Calculated properties

According to r²SCAN+rVV10, InGaI3 [R-3] has a crystallographic density Dx of 4.66 g cm⁻³, an energy relative to competing phases of 30 meV per atom and a cohesive energy of 2.52 eV per atom.